DFT results

formula  symmetry  system  theory  result
Rb2LaBiS4  P2/m  under an applied pressure of 4 GPa  r²SCAN  lowest q = 0 optical phonon frequency ν_opt (minus sign if imaginary) 45.98 cm-1
Mg2SeTe  R-3m  -  GGA-PBEsol  lowest q = 0 optical phonon frequency ν_opt (minus sign if imaginary) 78.79 cm-1; one-third of the trace of the high-frequency dielectric tensor 7.940; directionally averaged long-wavelength refractive index 2.818
WPtCd  P4/nmm  under biaxial strain of -1.5% in the (001) plane  MACE-MPA-0 (machine-learned potential)  lowest q = 0 optical phonon frequency ν_opt (minus sign if imaginary) 25.10 cm-1
GaBrI2  Cm  -  LDA  lowest q = 0 optical phonon frequency ν_opt (minus sign if imaginary) 33.57 cm-1